{"compound": "initially bare tetragonal SrTiO3(001), TiO2-ended, after replacing 7.4 O per nm² by S", "system": "1.21 nm² cell", "method": "RPBE//r2SCAN+rVV10", "remark": "a rebuilt layer, which a real surface needn't reach", "shift of the vacuum level from the unmodified surface, relative to the potential deep in the slab [eV]": 1.23}
{"compound": "initially bare (110) surface of rutile GeO2 after exchanging 1.9 oxygen atoms per square nanometer for 2 fluorine atoms apiece", "system": "1.07 nm² cell", "method": "RPBE//r2SCAN+rVV10", "remark": "sensitive to the slab's thickness", "shift of the vacuum level from the unmodified surface, relative to the potential deep in the slab [eV]": 0.51}
{"compound": "monolayer H-terminated Ge(111) (one H per top Ge atom) after adsorbing 4.8 HCl molecules per nm²", "system": "1.25 nm² cell", "method": "rev-vdW-DF2//r2SCAN+rVV10", "remark": "a rebuilt layer, which a real surface needn't reach; r2SCAN+rVV10 missed its lab check on level shifts", "shift of the vacuum level from the unmodified surface, relative to the potential deep in the slab [eV]": 0.73}
{"compound": "4H-SiC(000-1):H (1 ML H on the top C layer) after substitution of 9.2 H nm⁻² by I", "system": "0.98 nm² cell", "method": "rev-vdW-DF2//r2SCAN+rVV10", "remark": "on the hexagonally stacked one of this polytype's two terraces; r2SCAN+rVV10 missed its lab check on level shifts; this coverage is unstable against its neighbours, or a lower structure was missed", "shift of the vacuum level from the unmodified surface, relative to the potential deep in the slab [eV]": 1.11}
{"compound": "amorphous Al2O3 with 5.4 oxygen atoms per nm² of its clean surface exchanged for chlorine at 2 Cl per O", "system": "1.11 nm² cell", "method": "RPBE//r2SCAN+rVV10", "remark": "a rebuilt layer, which a real surface needn't reach; one patch of a glass that a learned potential made", "shift of the vacuum level from the unmodified surface, relative to the potential deep in the slab [eV]": 1.57}
{"compound": "initially bare Si(111), with adatoms and rest atoms (2×2), after adsorbing 3.9 F per nm²", "system": "1.53 nm² cell", "method": "rev-vdW-DF2//r2SCAN+rVV10", "remark": "r2SCAN+rVV10 missed its lab check on level shifts", "shift of the vacuum level from the unmodified surface, relative to the potential deep in the slab [eV]": 0.71}
{"compound": "initially bare Cu2O(111), after replacing 2.4 O per nm² by 2 Cl each", "system": "1.24 nm² cell", "method": "r2SCAN+rVV10", "remark": "a rebuilt layer, which a real surface needn't reach", "shift of the vacuum level from the unmodified surface, relative to the potential deep in the slab [eV]": 0.77}
{"compound": "initially bare amorphous InGaZnO4, after replacing 3.4 O per nm² by 2 F each", "system": "1.16 nm² cell", "method": "RPBE//r2SCAN+rVV10", "remark": "a rebuilt layer, which a real surface needn't reach; one patch of a glass that a learned potential made", "shift of the vacuum level from the unmodified surface, relative to the potential deep in the slab [eV]": 0.67}